Ag2Ca3Zn4 in C2/m / r²SCAN / permittivity at 633 nm (ε1): -12 / permittivity at 633 nm (ε2): 11
CoGa2Ir in P4/mmm / r²SCAN / energy of formation: -0.30 eV per atom